Simulation summary

Compound	Symmetry	Functional	Remark	Highest phonon wavenumber at q = 0 (without LO–TO splitting) [cm^-1]
IrRh2Pt	P4/mmm, No. 123	PET-OMAD-S (machine-learned potential)	without LO-TO splitting	227
Rb2SiH5F	I4mm, No. 107	PET-MAD-S 1.6+D3(BJ) (machine-learned potential)	without LO-TO splitting	1870
Pt8Sb	I4/mmm, No. 139	DFT-PBEsol	without LO-TO splitting	168
SbPS4 (antimony thiophosphate)	C222_1, No. 20	SevenNet-l3i5+D3(BJ) (machine-learned potential)	without LO-TO splitting	544
IrNiSi	P4/nmm, No. 129	PET-OMat-S (machine-learned potential)	without LO-TO splitting	455
Y2PtSi	P21/m	DFT-PBEsol	without LO-TO splitting	266
BaIrPdO6	P312, No. 149	DFT-PBEsol	without LO-TO splitting	669
Sc2PBi	R-3m	PET-OMAD-S (machine-learned potential)	without LO-TO splitting	332
YZrAs	I4/mmm, No. 139	DFT-PBEsol	without LO-TO splitting	239
In2Ga3PSb4	R3m	PET-OMat-S (machine-learned potential)	without LO-TO splitting	320
Co2AgAl	P3m1, No. 156	DFT-PBEsol	without LO-TO splitting	325
Y3PtPd2In3	P-62m	MACE-MPA-0 (machine-learned potential)	without LO-TO splitting	158